Crystal	Symmetry	System	Theory	Remark	Result
4H-SiC(0001) with H on all other sites	-	reaction C2H4(g) → C2H4* (addition to dangling bonds; one C atom bonds to each site) at two neighbouring top atoms (bare Si and bare Si), periodic surface cell, 0.98 nm²	RPBE//r2SCAN+rVV10	not checked against measurements; its electronic state is in doubt	energy of reaction, from isolated reactants to product -3.01 eV
Si	-	complex formed by Li in an interstitial position and a substitutional Zn atom, charge -1, C3v symmetry, atom: the defect's Li, with 1 Zn and 9 Si as neighbours	DFT (r2SCAN)	-	ωE (stiffest axis, all other atoms clamped) 434 cm⁻¹; single-atom vibrational frequency along the axis of intermediate stiffness with all other atoms frozen 383 cm⁻¹; lowest vibrational wavenumber from the single-atom partial Hessian (all other atoms frozen) 381 cm⁻¹; highest local vibrational mode (LVM) frequency with only this atom allowed to move (64-site supercell, single-k-point sampling) 442 cm⁻¹
unsupported 6-cation-layer Hf0.5Zr0.5O2 (001) slab cleaved from the tetragonal P42/nmc phase	-	planes indexed in a 3.6 × 3.6 × 5.2 Å lattice, alternating hafnium and zirconium planes, oxygen adatoms bound as peroxide at 1 per 26 Å² on each face	one-shot HSE06 on r2SCAN+rVV10 orbitals and geometries	this method missed its lab check; the k-mesh can miss a band edge	IP (bulk VBM, average of both sides) 8.92 eV
one K atom on free-standing monolayer 1T-PtS2 with one S vacancy in the upper face	-	-	RPBE on r2SCAN+rVV10 geometries	the same calculation in r2SCAN+rVV10 missed its lab check	Eb at the lowest-energy site, relative to the free atom (positive = bound) 2.40 eV; ETS − E_free atom for penetration through the sheet 2.74 eV; energy at the most stable site relative to an adatom on the pristine sheet -0.74 eV; transition-state energy for passing through the sheet, relative to an adatom on the pristine sheet 4.39 eV
adsorbate-free monoclinic HfO2(-111) surface	-	ordered monolayer of the carboxylic acid C13H23F3O2 (R-COOH → RCOO* + H*, R = 12,12,12-trifluorododecyl, H* on a surface anion), 4.58 molecules per square nanometre, with 2 in the computational cell	rev-vdW-DF2	this kind of calculation missed its lab check; such tilts were far too large	average inclination of the tails to the substrate normal 39.5 degrees
O vacancy near the interface of a-Al2O3 on In2O3(001) in the bixbyite (Ia-3) structure	-	0.0 Å into the bixbyite In2O3 from interface 1, total charge 0, reaction: the O vacancy + H2 → 2 H on its cations	hybrid DFT (HSE06)	one path at one site in one model; not checked against measurements	forward barrier height 0.89 eV; reverse barrier 0.99 eV; energy difference between final and initial states, E_f − Ei -0.10 eV
the gas-phase ion-pair formation e⁻ + InCl2(SMe) → InCl2⁻ + SMe⁺ + e⁻	-	-	CCSD(T)//ωB97X-D3(BJ)	not checked against measurements	0 K thermochemical threshold energy 8.69 eV
CH3C(CH2)(CH3)N* dissociation into CH3C(CH3)N* and CH2* on Mo(321)	-	-	rev-vdW-DF2	this method missed its lab check	activation energy from the adsorbed reactant 0.84 eV
InGaZnO4 with an amorphous structure	-	Zn atom (neighbours O at 1.88, 1.98 and 2.06 Å; H at 1.71 Å; nearest metal Ga at 2.81 Å; 1.71 Å from the defect) at an O vacancy holding one H (charge +1; as H on metal; the missing O was bonded to 1 Ga and 2 Zn; nearest metals Zn at 1.9 Å, Zn at 2.1 Å, Ga at 2.1 Å, Zn at 2.8 Å and In at 3.3 Å)	DFT (r2SCAN)	not checked against measurements; a learned potential made the glass; includes a lasting rearrangement of the glass; without the cell's charged background, about 0.2 eV higher per unit of positive charge; with the core hole its sign may differ	Zn 1s XPS binding energy shift (initial-state approximation) referenced to the mean of all Zn sites in the defect-free film 0.72 eV; initial-state Zn 1s core-level binding energy shift relative to the same atom in the defect-free structure 0.85 eV
amorphous SiO2 film surface with an areal OH density of 4.1/nm²	-	reaction O-H* + Hf(NMe2)4 → O-Hf(NMe2)3* + HNMe2 (Hf(NMe2)4 = tetrakis(dimethylamido)hafnium) at a full inhibitor layer of benzotriazole (bound by benzotriazole + OH* → C6H4N3* + H2O; 2.1 per nm²), less one molecule per cell,, simulation cell cross-section 1.45 nm²	r2SCAN+rVV10	one patch of a glass that a learned potential made; the reference layer relaxed to a lower form; the slab has a lower form	reacting H-N distance at the transition state 2.25 Å; reacting Hf-O distance at the transition state 2.34 Å; shortest of the 3 reacting O–H distances at the transition state 0.98 Å; maximum reacting O-H separation at the transition state among 3 1.68 Å; reacting Hf-N distance at the transition state 2.14 Å
TiCl4 adsorbed on GaN(10-10), with one OH on each top Ga and one H on each top N	-	coverage 1.01 per nm², intact	r2SCAN+rVV10	-	surface deformation energy 0.70 eV; adsorbate contribution to the deformation energy 1.53 eV; adsorbate-slab interaction energy, excluding deformation energies -4.03 eV; non-local van der Waals contribution to the adsorption energy -0.50 eV; ΔZPE_ads 0.02 eV; highest harmonic vibrational frequency of the adsorbate 422 cm⁻¹
CaIr2B2	Fddd	r2SCAN structure, axes a < b < c	LAK	-	specific Sharvin conductance, (001) plane 0.131 ×10¹⁵ S/m²; specific Sharvin conductance, (100) plane 0.152 ×10¹⁵ S/m²; specific Sharvin conductance, (010) plane 0.231 ×10¹⁵ S/m²; specific Sharvin conductance, (110) plane 0.181 ×10¹⁵ S/m²; specific Sharvin conductance, (101) plane 0.163 ×10¹⁵ S/m²; specific Sharvin conductance, (011) plane 0.202 ×10¹⁵ S/m²
SiH2I2 adsorbed on Si-terminated PtSi(011) (axes b < a < c) precovered with 6.3 Cl per nm²	-	cell cross-section 1.58 nm^2	RPBE//rev-vdW-DF2	the same calculation in rev-vdW-DF2 missed its lab check on clean surfaces; the surface itself rearranges	adsorption energy ΔE_ads (exothermic negative) 0.22 eV
β-Ga2O3	C2/m	complex formed by a vacancy on the O sublattice and a vacancy on the Ga sublattice, lowest-energy structure taken separately for each charge	hybrid DFT (HSE06)	the supercell may bias an open shell's anisotropy; not checked against measurements	change in defect formation energy at -1.5% volumetric strain under hydrostatic deformation, charge state 0 -72 meV; change in defect formation energy at +1.5% volumetric strain under hydrostatic deformation, charge state 0 51 meV; ΔE_form (-2% biaxial strain, (001) plane, q = 0) -316 meV; ΔE_form (+2% biaxial strain, (001) plane, q = 0) 242 meV; formation energy relative to the unstrained crystal at -1% strain under [100] uniaxial stress, defect charge 0 -29 meV; formation energy relative to the unstrained crystal at +1% strain under [100] uniaxial stress, defect charge 0 26 meV
HCOOH over a complete fcc-hollow H adlayer on Ru(0001)	-	molecular adsorption, coverage 0.99 nm⁻²	r2SCAN+rVV10	-	min. nonbonded d(O···Ru), O in adsorbate, Ru in surface 3.27 Å; largest change in C-O bond length on adsorption -0.010 Å; largest change in O-H bond length on adsorption 0.006 Å; largest change in C-H bond length on adsorption 0.001 Å
Ti2N	P4_2/mnm	Cu in an interstitial position	DFT (r2SCAN)	not checked against measurements	dissolution energy of Cu, referenced to bulk Cu 3.39 eV
hexagonal La2O3	P-3m1	C on La's site, charge +3, spin 1, about C1 symmetry, nucleus: O with 4 La at 2.34 to 2.43 Å, 6.4 Å from the atom with the most spin	r2SCAN on HSE06 geometries	a lower, rearranged state exists; not fully relaxed; in a test radical the isotropic part was over 25% off the all-electron value	isotropic hyperfine parameter a for ¹⁷O -3.68 MHz; anisotropic part b of the ¹⁷O hyperfine interaction (A∥ = a_iso + 2b) -3.88 MHz
the reaction BH2N(C(CH3)(NCH3))(CH3)* → Me-amd* + BH2* on Ni(111)	-	Me-amd: N,N'-dimethylacetamidinate	optB88-vdW//rev-vdW-DF2	not checked against measurements	reaction energy for separately adsorbed reactants and products 0.60 eV
interstitial H in non-crystalline In-Ga oxide of metal ratio In:Ga = 3:1	-	q = -1, O–H group with O–In = 2.05, 2.12 Å and H···O = 1.57 Å to the next O	DFT (r2SCAN)	a learned potential made the glass; this method's wavenumbers just missed their lab check	harmonic O–H stretch wavenumber 2799 cm⁻¹; O–H distance 1.009 Å; Bader net charge on hydrogen 0.62 e
monoclinic ZrO2	-	substitutional Mg on the Zr site, lowest-energy structure taken separately for each charge	DFT (r2SCAN)	not checked against measurements	(0/2−) level relative to the valence band maximum 0.56 eV; pressure coefficient of the energy separation from the VBM up to the (0/-2) level 5 meV/GPa; pressure derivative of the (0/-2) level depth below the conduction-band minimum -4 meV/GPa
bare W(110)	-	reaction SiMe2(C2H4CF3)(NMe2) → C7H15F3NSi* + H* (by C-H scission; SiMe2(C2H4CF3)(NMe2) = (dimethylamino)dimethyl(3,3,3-trifluoropropyl)silane), 1.13 nm² cell	r2SCAN+rVV10	this method missed its lab check on barriers	reaction barrier from the adsorbed state 0.32 eV; ETS relative to the separated reactants -1.22 eV
aqueous cleavage of the Si-H bond of Si(SiH3)3-H (a cluster model of silicon) by HF with acetic acid	-	microsolvated by 3 additional H2O, c(preassociated etchant) = 1 mol/L, direct path without an adduct	LC-ωPBE-D3(BJ)/SMD//B3LYP-D4	this method missed its lab check	Gibbs free energy barrier at 25 °C (largest rise from the reactants or any preceding minimum) 91.9 kJ mol⁻¹; log₁₀(k_TST/s⁻¹) per bond (25 °C, [preassociated etchant] = 1 M) -3.3
RhSi(011) surface reaction cyclo[CH(SiH3)CHCHCHCH]* → cyclo[CH(SiH2)CHCHCHCH]* + H* (MnP-type phase, silicon termination, unit cell with b < a < c)	-	-	optB88-vdW//rev-vdW-DF2	the same calculation in rev-vdW-DF2 missed its lab check; a pose with a barely broken bond is lower; the barrier may be too low, as DFT didn't follow the whole path; it probably has a faster way to split	activation energy from the adsorbed reactant 0.12 eV
c-In2O3	-	vacancy on the In sublattice, indium site having 6 oxygen neighbours, mean distance 2.19 Å, excess of spin-up over spin-down worth 3 μB at charge +2 and 2 μB at charge +1	hybrid DFT (HSE06)	the same atoms are lower as another defect; the spin is unsure; the host also self-traps holes; such barriers missed their lab check, and real ones can be far lower	classical hole capture barrier at charge +1 from the configuration coordinate diagram 0.04 eV; Marcus barrier height for hole trapping at the defect with charge +1 0.04 eV
CHCHCHCO* dissociation into CHCHCH* and CO* on Rh(211)	-	-	rev-vdW-DF2	-	C···C distance in the TS, breaking bond 1.74 Å; imaginary frequency of the transition state (magnitude, rigid slab) 358 cm⁻¹; total net Bader charge of the adsorbed species in the TS geometry -0.45 e; zero-point energy contribution to the forward activation barrier -0.07 eV
hexagonal TiB2	-	-	PBEsol + Boltzmann transport with electron-phonon scattering	the same calculation in r2SCAN missed its lab check on Hall coefficients for a constant mean free path	295 K ordinary Hall coeff. (low field, B along a, − for electrons, + for holes) -33.7 ×10⁻¹⁰ m³/C; ordinary Hall coefficient R0 in the low-field limit (T = 295 K, H ∥ c, negative for electrons) -22.5 ×10⁻¹⁰ m³/C; directionally averaged low-field Hall coefficient R0 at T = 295 K -29.9 ×10⁻¹⁰ m³/C; phonon-limited Hall mobility at 295 K from direction-averaged transport coefficients 480 cm²/(V s)
F-doped Cu(100) (one substitutional dopant, site 5.4 Å below the surface)	-	-	rev-vdW-DF2	this method missed its lab check on pure metals	energy to replace one copper atom with fluorine, referred to gaseous HF less half a molecule of H2 and to solid copper 1.84 eV
the second transition state in the aqueous cleavage of the Si-C bond of Si(OH)3-CH2SiH3 (a cluster model of SiC or SiCO) by acid hydrolysis with H3O⁺	-	6 further explicit waters, etchant at 1 mol/L, direct path with no adduct; at this point: Si-O forms and Si-C breaks	B3LYP-D4/C-PCM	-	length of the Si–C bond to the leaving group 2.284 Å; magnitude of the imaginary vibrational frequency 114 cm⁻¹; bond-forming Si–O distance 3.096 Å; angle between the incoming and leaving groups at the reaction center 178 degrees
bare Co(0001) slab	-	reaction Ru(tmm)(CO)3 → C7H5O3Ru* + H* (by C-H scission; Ru(tmm)(CO)3 = tricarbonyl(trimethylenemethane)ruthenium) at a full inhibitor layer of ethanol (bound by EtOH → C2H5O* + ½ H2; 5.4 per nm²), less one molecule per cell,, simulation cell cross-section 1.47 nm²	rev-vdW-DF2//r2SCAN+rVV10	not checked against measurements; the inhibitors move aside, over an unknown barrier; the reference layer relaxed to a lower form; the top may be a constrained point on the way into the layer	ETS relative to the separated reactants 0.64 eV; ΔETS, inhibited minus uninhibited surface, each at its best site 2.83 eV
Ir(PF3)4 on the Al/Ir-terminated (110) surface of IrAl	-	-	rev-vdW-DF2	some starts fell apart, so it may be short-lived	shortest adsorbate-surface Ir-Ir bond length 2.83 Å; shortest Ir–Al bond length between adsorbate and surface 3.07 Å; shortest P–Ir bond length between adsorbate and surface 2.46 Å; shortest F–Al bond length between adsorbate and surface 2.15 Å; maximum Ir-P bond length within the adsorbate 2.33 Å; maximum F-P bond length within the adsorbate 1.68 Å
surface-bound CH3 on the mixed Al/Rh-terminated (110) plane of RhAl	-	cell cross-section 1.01 nm^2	optB88-vdW//rev-vdW-DF2	not checked against measurements; a forced packing, past saturation	average binding energy per adsorbate at 11.9 per nm², with negative meaning bound -1.21 eV
transition state in the aqueous cleavage of the Ge-H bond of GeH(GeH3)2-H (a cluster model of germanium) by HF	-	4 further explicit waters, etchant at 1 mol/L, direct path with no adduct; at this point: Ge-F forms, Ge-H breaks and 5 H transfers	ωB97M-V/SMD//B3LYP-D4	-	WBI of the Ge–H bond to the leaving group 0.45; IAO charge on the central Ge atom 0.40 e; net atomic charge of the leaving H from IAO population analysis -0.23 e; WBI(Ge–F, forming) 0.29